Simulation summary

According to r2SCAN+rVV10, the reaction O-[C4H12NSi]* + Hf(OtBu)4 → O-Hf(OtBu)3* + [C4H12NSi]OtBu (Hf(OtBu)4 = tetrakis(tert-butoxo)hafnium) at a full inhibitor layer of bis(dimethylamino)dimethylsilane (bound by SiMe2(NMe2)2 + H* → SiC4H12N* + C2H7N; 2.1 per nm²) on amorphous SiO<sub>2</sub> surface with an OH density of 4.1 nm⁻² (supercell area of 1.45 nm²) (remark: not checked against measurements; crowded by its periodic images; one patch of a glass that a learned potential made; the slab has a lower form) has an activation barrier from the adsorbed state of 2.94 eV.
According to rev-vdW-DF2//r2SCAN+rVV10, the reaction SiCl2(g) + Cl* → SiCl3* (insertion in a surface bond) at a surface Si atom on Cl-terminated Si(001)-(2×1) under −3.0% biaxial strain (surface supercell of 2.22 nm²) (remark: not checked against measurements) has an activation energy from the adsorbed state of 0.47 eV, an E<sub>TS</sub> relative to separated reactants of 0.20 eV, a reverse activation energy of 1.27 eV and an overall barrier height, largest energy difference between any state and a later, higher one of 0.47 eV.